r2SCAN+rVV10 gives Zn2(NH2)F3 (Cm) a maximum electromechanical coupling coefficient k_t² of 11.4 %, a d33,max of 28.9 pC/N, a maximum longitudinal piezoelectric stress coefficient of 0.59 C/m2, a highest e31,f of a substrate-clamped film of 0.58 C/m2, a piezoelectric voltage coefficient g33 along the direction of its maximum of 477.5 mV m/N and a maximum energy harvesting figure of merit e31,f²/ε of 6.4 GPa. r2SCAN gives LuNiBC (P4/nmm, No. 129) a volume per atom of 11.3 Å3/atom. r2SCAN gives SiN (silicon mononitride) (Cmc2₁, No. 36) a calculated bandgap energy of 1.93 eV. r2SCAN predicts that Tb2Mg3Si3O12 (I41/acd) has an ε∞ of 3.19, a frequency of the lowest-lying optical mode of -92 1/cm and a highest phonon frequency at Γ with the non-analytical term correction of 1017 1/cm.